PET-OMat-S (machine-learned potential) gives cubic Au2MgSn (space group Fm-3m, #225) an enthalpy of formation of -0.34 eV per atom.
HSE06 predicts that orthorhombic N2ScY (space group Pmmn, #59) has a computed lowest direct band-gap energy E_dir of 1.017 eV.